First-principles data

## Ga2Al4Se5S, freestanding sheet
PW91 results
remark: doubtful: it includes the strain energy of another functional's geometry
energy of mixing from Al6Se5S and Ga6Se5S as such sheets: -12.28 meV/atom

## Ga4Al2Se5S, freestanding sheet
PW91 results
remark: doubtful: it includes the strain energy of another functional's geometry
energy of mixing from Al6Se5S and Ga6Se5S as such sheets: -12.23 meV/atom